DFT results

Within PBEsol, a neutral Ge-on-Al antisite defect in AgAlBaGe$_{2}$ (No. 119) (25-atom simulation cell) is found to have an electronic DOS in a window of about ±0.4 eV centered on the Fermi energy of 0.374 states/eV per atom. A neutral Si vacancy in CaIrCoSi2 (I-4m2) (25-atom cell) was studied in r2SCAN+rVV10, where its electronic DOS in a window of about ±0.4 eV centered on the Fermi energy equals 0.489 states/eV per atom. Within r2SCAN+SOC, Hf substituting for Zr in ZrTiMo2C4 (P-1) (1 in 4) is found to have an electronic DOS in a window of about ±0.4 eV centered on the Fermi energy of 0.325 states/eV per atom. A neutral native Ru interstitial in Al$_{3}$C$_{4}$Nb$_{8}$Ru (No. 44) (32-atom simulation cell) was studied in r2SCAN+SOC, where its electronic DOS in a window of about ±0.4 eV centered on the Fermi energy equals 0.448 states/eV per atom. Within HSE06, Sb$_{2}$SiZr$_{6}$ (No. 157) (remark: doubtful: the average over energy may be far from the value at the Fermi level itself, and can even change the other way) is found to have an electronic DOS in a window of about ±0.4 eV centered on the Fermi energy of 0.394 states/eV per atom. Within MS-PBEl, a neutral Sn-on-Mg antisite defect in MgSn$_{2}$ (No. 155) (24-atom simulation cell) (remark: doubtful) is found to have an electronic DOS in a window of about ±0.4 eV centered on the Fermi energy of 0.418 states/eV per atom. Ru-site Fe in CsCl-type RuTi (site fraction 1/16) was studied in r2SCAN, where its electronic DOS in a window of about ±0.4 eV centered on the Fermi energy equals 0.256 states/eV per atom. A neutral Ti vacancy defect (next to 6 Se) in Hf$_{3}$Se$_{9}$TeTi$_{2}$ (No. 156) (45-atom simulation cell) was studied in r2SCAN, where its electronic DOS in a window of about ±0.4 eV centered on the Fermi energy equals 0.205 states/eV per atom. A neutral Y vacancy defect (next to 5 Al, 6 Y and 4 Zn) in Al$_{3}$Y$_{3}$Zn$_{2}$ (No. 63) (48-atom simulation cell) was studied in r2SCAN, where its electronic DOS in a window of about ±0.4 eV centered on the Fermi energy equals 0.572 states/eV per atom. Within BEEF-vdW, a neutral Ni vacancy (site 3 of 4) in Hf2Ni9Sn (P4/mmm) (48-atom cell) is found to have an electronic DOS in a window of about ±0.4 eV centered on the Fermi energy of 0.330 states/eV per atom. Within PBEsol, Bi substituting for Co in delafossite PdCoO2 (R-3m) (25% Bi) is found to have an electronic DOS in a window of about ±0.4 eV centered on the Fermi energy of 0.536 states/eV per atom. Within LDA, Co-site Pd (next to 4 Co, 2 Ir and 6 Ni) in Co$_{6}$IrNi$_{5}$ (No. 65) (site fraction 1/18) is found to have an electronic DOS in a window of about ±0.4 eV centered on the Fermi energy of 1.335 states/eV per atom, a spin polarization ratio near the Fermi energy of -47.57 %, a total spin magnetic moment of the cell of 39.37 μB and a largest single-site spin moment (m$_{max}$) of 1.633 μB. Within r2SCAN, a neutral Cu vacancy defect (site 1 of 2) in AlCu$_{2}$Ni (No. 119) (32-atom simulation cell) is found to have an electronic DOS in a window of about ±0.4 eV centered on the Fermi energy of 0.397 states/eV per atom. A neutral Al vacancy (next to 10 Al) in YRuAl11 (P-1) (26-atom cell) was studied in HISS, where its electronic DOS in a window of about ±0.4 eV centered on the Fermi energy equals 0.292 states/eV per atom. Sn-site Pb (7-fold site) in Pt$_{3}$Sn$_{4}$ (No. 166) (6.25% Pb doping) was studied in optB88-vdW, where its electronic DOS in a window of about ±0.4 eV centered on the Fermi energy equals 0.339 states/eV per atom. A neutral Ta-on-W antisite defect (site 3 of 3) in MoN$_{6}$Ta$_{2}$W$_{3}$ (No. 8) (36-atom simulation cell) was studied in PBEsol, where its electronic DOS in a window of about ±0.4 eV centered on the Fermi energy equals 0.437 states/eV per atom. A neutral Se vacancy defect (site 2 of 5) in Mo$_{2}$Se$_{5}$Ta$_{2}$Te$_{3}$ (No. 156) (36-atom simulation cell) was studied in rVV10, where its electronic DOS in a window of about ±0.4 eV centered on the Fermi energy equals 0.449 states/eV per atom, its spin polarization ratio near the Fermi energy equals -4.16 %, its total spin magnetic moment of the cell equals 1.657 μB and its largest single-site spin moment (m$_{max}$) equals 0.273 μB. S$_{4}$SeSn$_{4}$ (No. 87) was studied in PBEsol+D3(BJ), where its electronic DOS in a window of about ±0.4 eV centered on the Fermi energy equals 0.411 states/eV per atom. Ti-site Zn in perovskite AlCTi$_{3}$ (site fraction 1/24) was studied in r2SCAN, where its electronic DOS in a window of about ±0.4 eV centered on the Fermi energy equals 0.617 states/eV per atom. Within r2SCAN, N-site As (next to 4 Ta) in N$_{4}$Ta$_{2}$Zr (No. 63) (4.17% As doping) (remark: doubtful: the cells may differ in a second way, such as a distortion that only some of them made, so their differences needn't come from the stated change) is found to have an electronic DOS in a window of about ±0.4 eV centered on the Fermi energy of 0.222 states/eV per atom. cubic Laves phase Ir$_{2}$Yb was studied in r2SCAN-L, where its electronic DOS in a window of about ±0.4 eV centered on the Fermi energy equals 0.883 states/eV per atom. Within rev-vdW-DF2, a neutral Ga-on-Ag antisite defect in AgAlGa$_{3}$ (No. 186) (40-atom simulation cell) (remark: doubtful) is found to have an electronic DOS in a window of about ±0.4 eV centered on the Fermi energy of 0.339 states/eV per atom. A neutral Mo vacancy defect (site 3 of 4) in Mo$_{15}$Ta (No. 221) (32-atom simulation cell) was studied in r2SCAN+SOC, where its electronic DOS in a window of about ±0.4 eV centered on the Fermi energy equals 0.573 states/eV per atom. Within r2SCAN, Ru-site Fe (site 5 of 7) in Co$_{5}$Ru$_{7}$ (No. 156) (4.76% Fe doping) (remark: not the ground state) is found to have an electronic DOS in a window of about ±0.4 eV centered on the Fermi energy of 0.963 states/eV per atom, a spin polarization ratio near the Fermi energy of -15.82 %, a total spin magnetic moment of the cell of 28.43 μB and a largest single-site spin moment (m$_{max}$) of 2.830 μB. Within HSE06, Ir$_{2}$Mo (No. 62) is found to have an electronic DOS in a window of about ±0.4 eV centered on the Fermi energy of 0.342 states/eV per atom. Cu$_{5}$Ni$_{2}$ (No. 71) was studied in r2SCAN, where its electronic DOS in a window of about ±0.4 eV centered on the Fermi energy equals 0.660 states/eV per atom. A neutral W vacancy defect (site 3 of 3) in NbS$_{6}$Se$_{2}$W$_{3}$ (No. 156) (48-atom simulation cell) was studied in HSE06+D3(BJ), where its electronic DOS in a window of about ±0.4 eV centered on the Fermi energy equals 0.290 states/eV per atom. Co$_{11}$Cu$_{3}$FeNi$_{3}$ (No. 8) (dopants on nearby sites) was studied in PBEsol, where its electronic DOS in a window of about ±0.4 eV centered on the Fermi energy equals 0.980 states/eV per atom, its spin polarization ratio near the Fermi energy equals -50.96 %, its total spin magnetic moment of the cell equals 43.67 μB, its largest single-site spin moment (m$_{max}$) equals 2.423 μB and its energy of the pair relative to the two isolated defects equals 0.107 eV. Within MN12-L, Ag-site Li (site 2 of 4) in Ag$_{5}$Al$_{3}$ (No. 107) (20% Li doping) is found to have an electronic DOS in a window of about ±0.4 eV centered on the Fermi energy of 0.244 states/eV per atom. Within r2SCAN, Pd-site Li in Mn$_{3}$Nb$_{2}$Pd (No. 194) (site fraction 1/6) (remark: doubtful: the average over energy may be far from the value at the Fermi level itself, and can even change the other way) is found to have an electronic DOS in a window of about ±0.4 eV centered on the Fermi energy of 0.869 states/eV per atom. Within HSE06, a neutral Zr vacancy defect in Ge$_{2}$NbSb$_{2}$Zr (No. 99) (24-atom simulation cell) is found to have an electronic DOS in a window of about ±0.4 eV centered on the Fermi energy of 0.297 states/eV per atom. Within HSE06, Fe-site Re (next to 8 Fe) in Fe$_{3}$Si (No. 225) (site fraction 1/24) is found to have an electronic DOS in a window of about ±0.4 eV centered on the Fermi energy of 0.344 states/eV per atom, a spin polarization ratio near the Fermi energy of -35.73 %, a total spin magnetic moment of the cell of 62.57 μB and a largest single-site spin moment (m$_{max}$) of 2.963 μB.